Computed values

Ta3YN6 (#11)
functional: HSE06
theoretical widest DOS gap near the Fermi level E_F: 1.341 eV
theoretical energy of the lowest unoccupied state relative to the highest occupied state: 1.341 eV

CdNa4As2 (#166), neutral Na vacancy (VNa) (9-fold site), 28-atom supercell
functional: DD-RSH-CAM
remark: doubtful: differences from other cells or methods may come from unequal k-meshes, smearings or other settings
theoretical widest DOS gap near the Fermi level E_F: 0.661 eV
cell spin magnetic moment: 1 μ_B
largest local magnetic moment (spin contribution): 0.143 μ_B